Simulation summary

Crystal	Symmetry	Case	Theory	Remark	Result
amorphous Al2O3 with 7.2 OH per nm²	-	bis(cyclopentadienyl)dihydridomolybdenum adsorbed on a full inhibitor layer of bis(dimethylamino)dimethylsilane (bound by SiMe2(NMe2)2 + H* → SiC4H12N* + C2H7N; 1.8 per nm²), less one molecule per cell,, 1.11 nm² cell	transition-state theory on rev-vdW-DF2//r2SCAN+rVV10	not checked against measurements; one patch of a glass that a learned potential made; the slab has a lower form; with estimated vibrations	Arrhenius activation energy of molecular desorption (250 °C) 0.91 eV; log10 of the rate constant of molecular desorption in s⁻¹ (150 °C) 6.2; log10 of the rate constant of molecular desorption in s⁻¹ (250 °C) 8.3; log10 of the rate constant of molecular desorption in s⁻¹ (350 °C) 9.6
low-cristobalite SiO2 (101) facet terminated by single silanols at 4.9/nm²	-	O atom (in C9H17N2O3Zr; bonded to H and O; accepting an H bond from O, donating an H bond to O) of the adsorbed product of the step O-Zr(C5H5)(NMe2)2* + O3 → O-Zr(C5H5)(NMe2)(NMeCH2-OOOH)* (earlier: ZrCp(NMe2)3 binds at O-H and loses NMe2 as HNMe2), adsorbed at an areal density of 0.61/nm²	r2SCAN ΔSCF on r2SCAN+rVV10 geometries	not checked against measurements; the product may have lower forms; less sure, as electrons probably drifted into a level that the hole pulls down	core-level O 1s binding-energy shift (relative to O bonded to O in gaseous O3) -2.61 eV; final-state (screening) part of the O 1s shift (relative to O bonded to O in gaseous O3) -1.49 eV
isolated system of one neutral carbon atom and one neutral gallium atom	-	lowest electronic state found, unrestricted calculation	scalar-relativistic r2SCAN	-	net number of unpaired spins (1.5 Å apart) 3; net number of unpaired spins (1.6 Å apart) 3
gas-phase dissociative ionization e⁻ + CH2NHMe → MeN=CH2⁺ + H + 2 e⁻	-	parent molecule: methylaminomethyl radical	CCSD(T)//ωB97X-D3(BJ)	not checked against measurements	thermochemical threshold energy at 0 K 10.53 eV
gas-phase dissociative ionization e⁻ + SiCl2(SMe2) → SiCl2 + Me2S⁺ + 2 e⁻	-	-	CCSD(T)//ωB97X-D3(BJ)	not checked against measurements	thermochemical threshold energy at 0 K 9.35 eV
4H-SiC	P63mc	Y on Si's site, on the 2a site with 4 C neighbours at a mean 1.88 Å	r2SCAN with HSE06 band edges	this method missed its lab check on levels	zero phonon line (electron capture at charge 0) 2.15 eV; relaxation energy (electron capture at charge 0) 0.34 eV; mean phonon energy (electron capture at charge 0) 70 meV; lower bound on the Huang Rhys factor (electron capture at charge 0) 4.8; classical barrier to nonradiative capture (electron capture at charge 0) 2.43 eV; emission width at 300 K (electron capture at charge 0) 0.39 eV
Si(111), with one H on each top Si atom, then modified (added H: 3.5 per nm²)	-	recoil ejection of SiH2 from the surface, recoil group: whole SiH2, direction: outward normal, Si-Si bonds to surface: 2, depth of group's Si below highest atom: 0.94 Å, cell: 1.15 nm², temperature: 0 K	r2SCAN meta-GGA	this method missed its lab check on differences between elements' cohesive energies	frozen-atom removal energy (to take neutral SiH2 far away with every atom frozen) 4.97 eV
ligand redistribution SiF4(g) + AlH(CH3)2(g) → SiHF3(g) + Al(CH3)2F(g)	-	-	PBE0-D3(BJ)//ωB97X-D3(BJ)	not checked against measurements	reaction enthalpy at 298 K -52.8 kJ/mol